First-principles data

formula & space group & case & functional & remark & density of states within about 0.2 eV of the Fermi level [states/eV per atom] \\
\hline
HfZr$_4$C$_4$ & I4/m, no. 87 & (100) face, film 11.1 angstroms in thickness & PBEsol & - & 0.293 \\
Sc$_2$SbSe & P$\bar{6}$m2, no. 187 & (11$\bar{2}$0) face, film 7.9 angstroms in thickness & HSE06 & - & 0.520 \\
SrCuGa$_2$Al & I$\bar{4}$m2, no. 119 & (100) face, film 4.2 angstroms in thickness & r2SCAN+SOC & - & 0.536 \\
Y$_5$Ru$_4$Ga & P4/mmm, no. 123 & (101) face, film 13.3 angstroms in thickness & WC & doubtful & 0.699 \\
TiGe$_2$ & P6$_2$22, no. 180 & (11$\bar{2}$0) face, film 10.6 angstroms in thickness & GAM & - & 0.651 \\
BaAg3In & - & (100) film, about 8 Å thick, with Zn for the outermost Ag & r²SCAN & - & 0.664 \\
ordered WSi$_{1.5}$Ge$_{0.5}$ & Amm2, no. 38 & (010) face, film 6.9 angstroms in thickness & r²SCAN & doubtful & 0.584 \\
TaPd$_2$ & Immm, no. 71 & (100) face, film 4.3 angstroms in thickness & r²SCAN & - & 0.849 \\